Q: What does r²SCAN+U+rVV10 give for CoSb2O3Br2 (P-1)?
A: The average QTAIM atomic volume of Co is 10.4 Å³, the average QTAIM atomic volume of Sb is 21.7 Å³, the average QTAIM atomic volume of O is 13.0 Å³ and the average QTAIM atomic volume of Br is 34.6 Å³.

Task: estimate the r²SCAN+rVV10 result for monoclinic Cr₂S₆Ta (C2/m).
Answer: D(EF) with spin-orbit interaction 0.30 per eV per atom and cohesive energy per atom with spin-orbit coupling (SOC) 4.70 eV/atom

Task: estimate the r²SCAN+rVV10 result for orthorhombic BiSbSn₄ (Pmmm).
Answer: bismuth 6p occupation number per atom 3.0, centroid of the occupied Bi 6p PDOS (EF = 0) -3.10 eV, antimony 5s occupation number per atom 1.8, centroid of the occupied Sb 5s PDOS (EF = 0) -9.14 eV, antimony 5p occupation number per atom 3.1 and centroid of the occupied Sb 5p PDOS (EF = 0) -3.30 eV

Task: estimate the r²SCAN result for orthorhombic Ru₆Si₅Ti (Cmmm).
Answer: modulus of rigidity 120 GPa, tensile modulus 313 GPa, Poisson ratio (ν) 0.31, density 8.71 g/cm3, B 275 GPa and elastic anisotropy (universal index) 0.60

Q: What does r²SCAN give for Co2PdZn8 (Immm)?
A: The electronic DOS at the Fermi energy is 0.35 per eV per atom.

As measured, CCa5O11Si2 (P21/c) has a refractive index of 1.674 (spurrite, single crystal, at 589 nm) and a size of the birefringence of 0.04 (spurrite, at 589 nm).
Q: What does r²SCAN shifted to the HSE06 gap give for monoclinic CCa₅O₁₁Si₂ (P2₁/c)?
A: The RI (long-wavelength limit) is 1.68, the optical permittivity ε_opt is 2.81, the index of refraction n for 589 nm light is 1.69, the optical anisotropy Δn in the long-wavelength limit is 0.040, the Δn at 589 nm is 0.042 and the V-number is 61.

Task: estimate the r²SCAN result for Zr2TiZn2 (Cmmm).
Answer: 4d-projected local density of states at the Fermi level per eV per zirconium atom 1.27, 3d-projected local density of states at the Fermi level per eV per titanium atom 1.03 and 3d-projected local density of states at the Fermi level per eV per zinc atom 0.023

Task: estimate the r²SCAN+rVV10 result for monoclinic Ba₂S₈U₃ (C2/m).
Answer: unscreened plasma frequency 0.39 eV, Fermi-surface rms average of vF 0.85 ×10⁵ m/s, product of resistivity and mean free path 308 ×10⁻¹⁶ Ω m², minimum plasma frequency 0.04 eV, largest intraband plasma frequency 0.60 eV and resistivity–mean free path product along the best axis 140 ×10⁻¹⁶ Ω m²

Task: estimate the r²SCAN result for orthorhombic CuLaSi₂ (Cmcm).
Answer: absorptive part of the interband relative permittivity at 0.5 eV 65, absorptive part of the interband relative permittivity at 0.75 eV 42, absorptive part of the interband relative permittivity at 1 eV 33, absorptive part of the interband relative permittivity at 1.25 eV 29, absorptive part of the interband relative permittivity at 1.5 eV 27 and absorptive part of the interband relative permittivity at 2 eV 21

Task: estimate the r²SCAN result for tetragonal NiPdSb₂Sr (P4/nmm).
Answer: real part ε1 of the complex permittivity for 633 nm light -2.8 and imaginary part of the relative permittivity at 633 nm 7.3

Q: What does r²SCAN give for monoclinic Cu₂InSi (P2₁/m)?
A: The 3d-projected local density of states at the Fermi level per eV per copper atom is 0.093, the 5s-projected local density of states at the Fermi level per eV per indium atom is 0.092, the 5p-projected local density of states at the Fermi level per eV per indium atom is 0.24 and the 3p-projected local density of states at the Fermi level per eV per silicon atom is 0.39.

Task: estimate the r²SCAN result for the 151Eu Mössbauer parameters of orthorhombic EuPdZn (Pnma).
Answer: isomeric shift of Eu referred to EuF₃ -6.1 mm/s, europium nuclear quadrupole coupling e²Qq 3.77 mm/s, Eu-site Vzz 3.00 ×10²¹ V/m² and Eu quadrupolar asymmetry parameter ηQ 0.82

Task: estimate the r²SCAN result for Fe2Sb3Se (Pm).
Answer: average QTAIM atomic volume of Fe 12.6 Å³, average QTAIM atomic volume of Sb 24.3 Å³ and average QTAIM atomic volume of Se 22.7 Å³

Q: What does r²SCAN + spin-orbit coupling give for monoclinic CsO₄SiY (P2₁/m)?
A: The spin splitting ΔEVB is 0.00 meV, the coefficient α of the SOC-induced valence-band spin splitting is 0.00 eV Å, the spin splitting ΔCB is 0.00 meV and the linear spin-splitting coefficient of the conduction band is 0.00 eV Å.

Task: estimate the r²SCAN result for Ta5Cu (Cmmm).
Answer: L* (CIELAB colour) 80, a* (CIELAB colour) 2, b* 5 and chroma in the CIE L*a*b* colour space 6

Q: What does r²SCAN give for orthorhombic La₂Pd₄Pt₃ (Fmmm)?
A: The smallest platinum–platinum separation d_min is 2.65 angstrom, the smallest palladium–palladium separation d_min is 2.67 angstrom and the La–Pd nearest-neighbor distance is 3.08 angstrom.